Calculated properties

germanium (100) surface in the 2×1 reconstruction with one hydrogen atom bonded to each dimer atom, Mg atom (in C5H5Mg; bonded to 5 C, and to Ge of the surface) of the adsorbed product of the step Ge-H* + MgCp2 → Ge-Mg(C5H5)* + CpH, coverage 0.78 × 10¹⁴ cm⁻² / PBEsol ΔSCF on r2SCAN+rVV10 geometries (remark: not checked against measurements; the product may have lower forms) / core-level Mg 2p3/2 binding-energy shift (relative to Mg bonded to 10 C in gaseous MgCp2) -1.33 eV
zinc-blende AlAs (F-43m), Be on Al's site next to a vacancy of As, charge 0, atom: Be with 3 As at 2.21 to 2.22 Å, part of the defect / r2SCAN ΔSCF (remark: such values missed their lab check, which had only other elements; one k-point can split like atoms by about 0.3 eV; functionals differ on Be's initial-state shifts; less sure, as charge may have moved towards the hole) / final-state (screening) part of the Be 1s shift (relative to Be on Al's site at charge -1) 0.20 eV
layered hexagonal (held flat) ZnO with Na on 4.17% of the cation sites and B on 4.17% of the cation sites, stress-free, one quasi-random Zn44Na2B2O48 cell / DFT-LDA (remark: not checked against measurements) / energy relative to the wurtzite phase 143.2 meV per formula unit
amorphous In-Ga oxide (In:Ga = 2:1), In atom (bonded to 5 O; to 6 O without the defect; 3.92 Å from the defect) at an O vacancy (charge 0; the missing O was bonded to 2 In and 2 Ga; nearest metals In at 1.8 Å, Ga at 1.8 Å, In at 2.1 Å, Ga at 2.3 Å and Ga at 3.7 Å) / LAK on r2SCAN geometries (remark: such values missed their lab check, which had only other elements; a learned potential made the glass) / quadrupole coupling C_Q of ¹¹⁵In 366 MHz
gas-phase reaction AlCl3 + CH3SH → Al(CH3S)Cl2 + HCl / ωB97X-D3(BJ) / Al-Cl distance (reacting bond in the first reactant) 2.07 Å / Al-Cl Mayer bond order (reacting bond in the first reactant) 1.27 / Hirshfeld charge on the Al in the first reactant 0.54 e / H-S distance (reacting bond in the second reactant) 1.34 Å / H-S Mayer bond order (reacting bond in the second reactant) 0.98
amorphous phase of In-Ga-Zn-O with 1:3:6 cation stoichiometry, nearest metal to an H on metal at an O vacancy holding two H (charge 0) / HSE06 ΔSCF on r2SCAN geometries (remark: not checked against measurements; a learned potential made the glass) / core-level Zn 2p binding-energy shift (relative to its element's mean in the defect-free film, mean over 7 sites where that is Zn) 0.44 eV / core-level Zn 2p binding-energy shift (relative to its element's mean in the defect-free film, lowest of 7 sites where that is Zn) 0.13 eV / core-level Zn 2p binding-energy shift (relative to its element's mean in the defect-free film, highest of 7 sites where that is Zn) 0.88 eV / scatter (1σ) of the core-level Zn 2p binding-energy shift (over 7 sites where that is Zn) 0.29 eV
amorphous InGaZnO4 with 6.9 OH per nm², band of the O-H stretch of hydrogen-bonded OH bonded to Ga and In (one mode per cell) at the reacting site before the step O-SiH3* + H2O → O-SiH2(OH)* + H2 (earlier: SiH3(NiPr2) binds at O-H and loses NiPr2 as HNiPr2), 1.2 nm² cell / GGA-PBEsol (remark: one small patch, and a learned potential made the glass) / mean length of the stretching bonds 1.002 Å
clean Al(111) surface, surface Al atom (bonded to 6 Al, and to W of the adsorbate; level with the adsorbate-free surface's top heavy atom) beside the adsorbed product of the step WCl4* → WCl3* + Cl* (earlier: WCl5 dissociates at its bond to Cl), coverage 0.91 × 10¹⁴ cm⁻² / r2SCAN+rVV10 (remark: the product may have lower forms) / shortest bond length Al-Al 2.64 Å / longest bond length Al-Al 3.01 Å / bond length Al-W (to the adsorbate) 2.55 Å
isolated Y adatom on Rh(111) / RPBE (remark: the same calculation in r2SCAN+rVV10 missed its lab check on metal adatoms) / adsorption energy from the free atom (negative if bound) -5.719 eV
GaP(001)-2×4 mixed-dimer surface, clean, reaction H2O(g) → OH* + H* (dissociative adsorption; OH goes to the Ga atom and H to the P atom) at the two atoms of one dimer (bare Ga and bare P), in-plane supercell area of 2.36 nm² / rev-vdW-DF2//r2SCAN+rVV10 (remark: not checked against measurements) / adsorption energy before reaction (negative if bound) -0.47 eV / reaction energy (from the separated reactants to the product) -0.68 eV
ZnF$_{2}$(110) with one added ZnF$_{2}$ unit, reaction Zn* + TMEDA(g) → Zn(TMEDA)* (TMEDA = tetramethylethylenediamine) at the added Zn atom (originally bonded to 5 F), surface area of 1.65 nm² per cell / ωB97M-V//r2SCAN+rVV10 (remark: not checked against measurements) / reaction energy of the ligand's uptake -2.54 eV
gas-phase TiCl$_{3}$[N(Si(CH3)3)2] → TiCl$_{3}$ + N(Si(CH3)3)2, hmds: bis(trimethylsilyl)amido / PBE0-D3(BJ)//ωB97X-D3(BJ) (remark: not checked against measurements) / bond dissociation energy at 0 K 3.68 eV
zinc-blende InP (F-43m), K on In's site, charge -2, K relaxed off the site, no free-carrier scattering, 1e20 defects/cm³ / PBEsol (partly with r2SCAN force constants) + T-matrix and Boltzmann transport (remark: the same calculation in r2SCAN missed its lab check on dopants that give free carriers; the defect's scattering is probably a little low) / lattice thermal conductivity at 300 K (free paths limited by boundaries to 20 nm) 2.81 W/(m K) / lattice thermal conductivity at 300 K (free paths limited by boundaries to 100 nm) 4.69 W/(m K) / lattice thermal conductivity at 300 K (free paths limited by boundaries to 1000 nm) 7.29 W/(m K)
monoclinic gallia, Be–vacancy defect pair (Be$_{\mathrm{Ga}}$–V$_{\mathrm{O}}$), with the Ga site 4-coordinated by O (⟨d⟩ = 1.84 Å) and the O site 3-coordinated by Ga (⟨d⟩ = 1.91 Å), net spin moment 1 μ_B at q = 0, 0 μ_B at q = -1, q = -1 metastable / HISS + one-dimensional multiphonon theory with HSE06 coupling (remark: one charge is never the lowest (negative U); the host also self-traps holes; other routes probably dominate; such values missed their lab check badly, and real capture can be far faster) / direct multiphonon capture cross-section at 300 K (hole capture at charge -1) 5.8e-24 cm²
chlorine-modified monoclinic HfO$_{2}$($\bar{1}$11) (formerly bare, O substituted by 2 Cl, 1.5 per nm²), recoil ejection of HfCl from the surface, Hf at z$_{top}$ − 2.49 Å (z$_{top}$ = highest atom), HfCl kicked as one unit along the outward normal with its shared ligands, bonded to the surface via 6 Hf-O, 1 Hf-Cl and 1 Cl-Hf, A = 1.31 nm², T = 0 K, 24.13 eV recoil, single trajectory, fragment = kicked atoms + ligands that went with them − any that came off / r2SCAN molecular dynamics / magnetic moment within the departing fragment's atomic spheres (at 12.79 fs) 0.00 μB / magnetic moment within the departing fragment's atomic spheres (at 23.01 fs) 0.00 μB / magnetic moment within the departing fragment's atomic spheres (at 35.84 fs) 0.00 μB / magnetic moment within the departing fragment's atomic spheres (at 49.49 fs) 0.00 μB / magnetic moment within the departing fragment's atomic spheres (at 64.42 fs) 0.00 μB / magnetic moment within the departing fragment's atomic spheres (at 79.08 fs) 0.00 μB
Ir(CH$_{2}$CHCH$_{2}$)$_{3}$* → Ir(CH$_{2}$CHCH$_{2}$)$_{2}$* + CH$_{2}$CHCH$_{2}$* on Ir(111) precovered with 7.4 O atoms/nm², in-plane cell area 1.61 nm² / r2SCAN+rVV10//rev-vdW-DF2 (remark: the same calculation in rev-vdW-DF2 missed its lab check on clean surfaces' barriers; it binds differently on the clean surface; the clean surface's value is doubtful) / energy of the transition state less that on the clean surface, both relative to the gas 0.27 eV